hexagonal MoTaN2 (P6_3/mmc, hexagonal) by DFT (PBE) (remark: without LO-TO splitting) => highest phonon wavenumber at q = 0 (without LO–TO splitting) 614 cm-1